{"formula": "orthorhombic hafnium(IV) oxide", "sg": "Pca2₁, no. 29", "case": "lanthanum at the hafnium position (La_Hf), total magnetic moment 2 μB for q = +1 and 1 μB for q = 0, metastable configuration at q = 0", "xc": "HSE06", "remark": "the same atoms are lower as another defect; such values missed their lab check", "effective phonon energy (charge +1, along the +1/0 configuration coordinate) [meV]": 28, "relaxation energy (charge 0, from the geometry of charge +1) [eV]": 1.39, "Huang Rhys factor (charge 0, from the geometry of charge +1)": 39, "effective phonon energy (charge 0, along the +1/0 configuration coordinate) [meV]": 31}
{"formula": "gallium mononitride", "case": "lithium-sulfur pair (Li_Ga–S_N), total spin moment of 2 μB in the +1 charge state and 1 μB in the 0 charge state", "xc": "r²SCAN", "remark": "one charge would lose its carrier to a band; such values missed their lab check", "effective phonon energy (charge +1, along the +1/0 configuration coordinate) [meV]": 25, "relaxation energy (charge 0, from the geometry of charge +1) [eV]": 0.36, "Huang Rhys factor (charge 0, from the geometry of charge +1)": 7.6, "effective phonon energy (charge 0, along the +1/0 configuration coordinate) [meV]": 37, "emission width at 0 K (electron capture at charge +1) [eV]": 0.31}
{"formula": "aluminium arsenide", "case": "aluminum antisite on the arsenic site (Al_As), total spin moment of 2 μB in the +2 charge state and 3 μB in the +1 charge state", "xc": "r²SCAN", "remark": "one charge is never the lowest (negative U); one charge would lose its carrier to a band; such values missed their lab check", "effective phonon energy (charge +2, along the +2/+1 configuration coordinate) [meV]": 14, "relaxation energy (charge +1, from the geometry of charge +2) [eV]": 0.49, "Huang Rhys factor (charge +1, from the geometry of charge +2)": 16, "effective phonon energy (charge +1, along the +2/+1 configuration coordinate) [meV]": 30, "emission width at 0 K (electron capture at charge +2) [eV]": 0.30}
{"formula": "monoclinic indium gallium zinc oxide", "sg": "P2/m, no. 10", "case": "vacancy-hydrogen pair (v_In–Hᵢ), cation-ordered model, 6-fold O-coordinated In site, mean neighbour distance 2.19 Å, spin moment 1 μB at charge +1 and 0 μB at charge 0", "xc": "r²SCAN", "remark": "one charge is never the lowest (negative U); the spin is unsure; such values missed their lab check", "effective phonon energy (charge +1, along the +1/0 configuration coordinate) [meV]": 25, "relaxation energy (charge 0, from the geometry of charge +1) [eV]": 1.36, "Huang Rhys factor (charge 0, from the geometry of charge +1)": 42, "effective phonon energy (charge 0, along the +1/0 configuration coordinate) [meV]": 29}
{"formula": "zircon-type hafnium(IV) silicate", "case": "iron at the hafnium position (Fe_Hf), total spin moment of 6 μB in the 0 charge state and 5 μB in the -1 charge state", "xc": "HSE06", "remark": "the spin is unsure; such values missed their lab check", "effective phonon energy (charge 0, along the 0/-1 configuration coordinate) [meV]": 29, "relaxation energy (charge -1, from the geometry of charge 0) [eV]": 1.37, "Huang Rhys factor (charge -1, from the geometry of charge 0)": 37, "effective phonon energy (charge -1, along the 0/-1 configuration coordinate) [meV]": 31, "emission width at 0 K (electron capture at charge 0) [eV]": 0.59}
{"formula": "cubic diamond (carbon)", "case": "indium substitutional (In_C), total spin moment of 2 μB in the +1 charge state and 1 μB in the 0 charge state", "xc": "HSE06", "remark": "such values missed their lab check", "effective phonon energy (charge +1, along the +1/0 configuration coordinate) [meV]": 66, "relaxation energy (charge 0, from the geometry of charge +1) [eV]": 0.19, "Huang Rhys factor (charge 0, from the geometry of charge +1)": 2.6, "effective phonon energy (charge 0, along the +1/0 configuration coordinate) [meV]": 74, "emission width at 0 K (electron capture at charge +1) [eV]": 0.28}
{"formula": "C-type scandium sesquioxide", "case": "missing scandium atom (v_Sc), 6-fold O-coordinated Sc site, mean distance 2.12 Å, total magnetic moment 1 μB for q = +2 and 0 μB for q = +1", "xc": "r²SCAN", "remark": "the same atoms are lower as another defect; the spin is unsure; may be a broken-symmetry spin state; such values missed their lab check", "effective phonon energy (charge +2, along the +2/+1 configuration coordinate) [meV]": 36, "relaxation energy (charge +1, from the geometry of charge +2) [eV]": 0.81, "Huang Rhys factor (charge +1, from the geometry of charge +2)": 15, "effective phonon energy (charge +1, along the +2/+1 configuration coordinate) [meV]": 44, "emission width at 0 K (electron capture at charge +2) [eV]": 0.46}
{"formula": "4H-carborundum", "case": "beryllium-titanium pair (Be_Si–Ti_Si), on a hexagonal Si lattice site and a quasi-cubic Si lattice site, respectively, total spin moment 2 μB in the 0 charge state and 1 μB in the -1 charge state", "xc": "r²SCAN", "remark": "the spin is unsure; such values missed their lab check", "effective phonon energy (charge 0, along the 0/-1 configuration coordinate) [meV]": 40, "relaxation energy (charge -1, from the geometry of charge 0) [eV]": 0.35, "Huang Rhys factor (charge -1, from the geometry of charge 0)": 4.7, "effective phonon energy (charge -1, along the 0/-1 configuration coordinate) [meV]": 65}
{"formula": "zinc-blende GaAs", "sg": "F-43m", "case": "N on As's site next to a vacancy of As, net spin 1 μB at charge 0 and 0 μB at charge -1, in a metastable form at charge 0", "xc": "r²SCAN", "remark": "one charge is never the lowest (negative U); one vibration describes it poorly; such values missed their lab check", "effective phonon energy (charge 0, along the 0/-1 configuration coordinate) [meV]": 10, "Huang Rhys factor (charge -1, from the geometry of charge 0)": 43, "effective phonon energy (charge -1, along the 0/-1 configuration coordinate) [meV]": 12}